Cl4HgNa2 (Cmmm, #65) was studied in PET-OMAD-S+D3(BJ) (machine-learned potential), where its Hill shear modulus equals 10.51 GPa, its Hill-averaged Young's modulus equals 26.52 GPa, its frequency of the highest optical mode at Γ in the computed cell equals 220.6 cm-1, its Poisson's ratio (Hill) equals 0.262, its polycrystalline longitudinal sound velocity equals 2.883 km s⁻¹ and its transverse sound velocity v_t of the polycrystalline aggregate equals 1.636 km s⁻¹.
Within PBEsol, ordered SnS0.2Se0.4Te0.4 (R-3m, #166) is found to have a Hill shear modulus of 31.20 GPa, a Hill-averaged Young's modulus of 78.30 GPa, a C11 of 93.69 GPa, a C12 of 27.16 GPa, a C13 of 40.83 GPa and a C33 of 74.33 GPa.
Within vdW-DF2, ordered SiS0.5TeSe0.5 (Cm, #8) is found to have a Hill shear modulus of 4.21 GPa, a Hill-averaged Young's modulus of 11.27 GPa, a frequency of the highest optical mode at Γ in the computed cell of 474.1 cm-1, an enthalpy of mixing ΔH_mix from the Cm end members Si2SSe3 and Si2STe3 of 4.120 meV per atom and a Poisson's ratio (Hill) of 0.339.
Within rVV10, Ge2Bi2Te3Se3 (Cm) is found to have a Hill shear modulus of 12.66 GPa, a Hill-averaged Young's modulus of 32.67 GPa, a frequency of the highest optical mode at Γ in the computed cell of 276.8 cm-1, an enthalpy of mixing ΔH_mix from the P-31m end members GeBiTe3 and GeBiSe3 of 7.369 meV per atom and a Poisson's ratio (Hill) of 0.290.
Within MACE-MPA-0 (machine-learned potential), GeN4Sc2Zn (I-4, #82) is found to have a Hill shear modulus of 42.77 GPa, a Hill-averaged Young's modulus of 115.3 GPa, a C11 of 152.5 GPa, a C12 of 106.0 GPa, a C13 of 111.0 GPa and a C33 of 184.3 GPa.
Within MACE-MPA-0 (machine-learned potential), NaNbO6Sc2 (R3, #146) is found to have a Hill shear modulus of 57.22 GPa, a Hill-averaged Young's modulus of 147.3 GPa, a C11 of 215.5 GPa, a C12 of 99.45 GPa, a C13 of 57.39 GPa and a C33 of 187.8 GPa.
Within MACE-MPA-0 (machine-learned potential), HIrS2 (R3m, #160) (remark: doubtful: it relaxed to a cell whose proportions differ from the given one's by over 8%) is found to have a Hill shear modulus of 17.50 GPa, a Hill-averaged Young's modulus of 46.01 GPa, a C11 of 151.6 GPa, a C12 of 56.88 GPa, a C13 of 6.76 GPa and a C33 of 36.30 GPa.
Within PET-OMAD-S (machine-learned potential), AuZn2Zr (P4/mmm, #123) is found to have a Hill shear modulus of 46.06 GPa, a Hill-averaged Young's modulus of 121.5 GPa, a C11 of 155.1 GPa, a C12 of 106.6 GPa, a C13 of 88.79 GPa and a C33 of 134.8 GPa.
Within r2SCAN, tetragonal SiS2 (I-42d) is found to have a Hill shear modulus of 22.09 GPa, a Hill-averaged Young's modulus of 53.32 GPa, a C11 of 59.62 GPa, a C12 of -2.38 GPa, a C13 of 29.51 GPa and a C33 of 55.69 GPa.
ordered MgGe2Te0.5SSe1.5 (Cm, #8) was studied in PET-OMAD-S (machine-learned potential), where its Hill shear modulus equals 23.90 GPa, its Hill-averaged Young's modulus equals 62.88 GPa, its frequency of the highest optical mode at Γ in the computed cell equals 271.6 cm-1, its Poisson's ratio (Hill) equals 0.315, its polycrystalline longitudinal sound velocity equals 4.216 km s⁻¹ and its transverse sound velocity v_t of the polycrystalline aggregate equals 2.189 km s⁻¹.
Within PET-OMat-S+D3(BJ) (machine-learned potential), CdHg4Mg2Se7 (R3m, #160) is found to have a Hill shear modulus of 13.94 GPa, a Hill-averaged Young's modulus of 38.14 GPa, a C11 of 72.32 GPa, a C12 of 38.84 GPa, a C13 of 33.95 GPa and a C33 of 73.32 GPa.
Within PET-OMAD-S (machine-learned potential), SrPb2Te3 (P-3m1) is found to have a Hill shear modulus of 20.86 GPa, a Hill-averaged Young's modulus of 52.88 GPa, a C11 of 64.39 GPa, a C12 of 18.28 GPa, a C13 of 30.80 GPa and a C33 of 52.80 GPa.
ScHgZnAl (F-43m) was studied in LDA, where its Hill shear modulus equals 11.18 GPa, its Hill-averaged Young's modulus equals 32.29 GPa, its C11 equals 99.17 GPa, its C12 equals 92.96 GPa, its C44 equals 24.36 GPa and its Poisson's ratio (Hill) equals 0.443.
Within PET-OMAD-S (machine-learned potential), ordered SnS0.25Se0.5Te0.25 (R3m, #160) is found to have a Hill shear modulus of 23.87 GPa, a Hill-averaged Young's modulus of 62.14 GPa, a C11 of 83.55 GPa, a C12 of 29.48 GPa, a C13 of 44.33 GPa and a C33 of 66.39 GPa.
Rb2HfCl4Br2 (I4/m) was studied in PET-OMat-S+D3(BJ) (machine-learned potential), where its Hill shear modulus equals 5.58 GPa, its Hill-averaged Young's modulus equals 14.66 GPa, its C11 equals 23.13 GPa, its C12 equals 6.49 GPa, its C13 equals 10.28 GPa and its C33 equals 17.68 GPa.
BaBr2HgO2Pb (Cm, #8) was studied in PBEsol, where its Hill shear modulus equals 14.70 GPa, its Hill-averaged Young's modulus equals 38.68 GPa, its Poisson's ratio (Hill) equals 0.316, its polycrystalline longitudinal sound velocity equals 2.753 km s⁻¹ and its transverse sound velocity v_t of the polycrystalline aggregate equals 1.428 km s⁻¹.
Within SevenNet-0 (machine-learned potential), AuCaCuLa (Amm2, #38) is found to have a Hill shear modulus of 14.27 GPa, a Hill-averaged Young's modulus of 39.25 GPa, a Poisson's ratio (Hill) of 0.376, a polycrystalline longitudinal sound velocity of 3.182 km s⁻¹, a transverse sound velocity v_t of the polycrystalline aggregate of 1.420 km s⁻¹ and a Debye temperature from elastic wave velocities of 161.4 K.
Within PET-MAD-S 1.6 (machine-learned potential), ScAgSSe (R3m) is found to have a Hill shear modulus of 20.91 GPa, a Hill-averaged Young's modulus of 56.67 GPa, a C11 of 103.1 GPa, a C12 of 42.46 GPa, a C13 of 40.39 GPa and a C33 of 137.2 GPa.
Al3As2In4P5 (R3m, #160) was studied in PET-OMat-S (machine-learned potential), where its Hill shear modulus equals 34.41 GPa, its Hill-averaged Young's modulus equals 87.42 GPa, its C11 equals 114.7 GPa, its C12 equals 40.54 GPa, its C13 equals 33.12 GPa and its C33 equals 128.0 GPa.
YScIn2N4 (P4mm) was studied in PBEsol, where its Hill shear modulus equals 108.6 GPa, its Hill-averaged Young's modulus equals 270.9 GPa, its C11 equals 328.0 GPa, its C12 equals 72.79 GPa and its C13 equals 127.1 GPa.
Mn4TaTi (F-43m, #216) was studied in PET-OMat-S (machine-learned potential), where its Hill shear modulus equals 55.75 GPa, its Hill-averaged Young's modulus equals 152.2 GPa, its C11 equals 250.4 GPa, its C12 equals 155.8 GPa, its C44 equals 62.21 GPa and its Poisson's ratio (Hill) equals 0.365.
CsPbSe3 (P-1, #2) was studied in PBEsol, where its Hill shear modulus equals 6.43 GPa, its Hill-averaged Young's modulus equals 16.67 GPa, its Poisson's ratio (Hill) equals 0.296, its polycrystalline longitudinal sound velocity equals 2.047 km s⁻¹ and its transverse sound velocity v_t of the polycrystalline aggregate equals 1.103 km s⁻¹.
ordered PbZr0.5Hf0.5O3 (R3m, #160) was studied in SevenNet-0 (machine-learned potential), where its Hill shear modulus equals 51.17 GPa, its Hill-averaged Young's modulus equals 134.6 GPa, its C11 equals 219.2 GPa, its C12 equals 93.46 GPa, its C13 equals 74.71 GPa and its C33 equals 176.0 GPa.
Within PET-OMat-S (machine-learned potential), ordered In0.8Al0.2P0.6Sb0.4 (Imm2, #44) is found to have a Hill shear modulus of 26.18 GPa, a Hill-averaged Young's modulus of 67.06 GPa, a Poisson's ratio (Hill) of 0.281, a Vickers hardness (empirical model) of 3.954 GPa, a polycrystalline longitudinal sound velocity of 4.262 km s⁻¹ and a transverse sound velocity v_t of the polycrystalline aggregate of 2.354 km s⁻¹.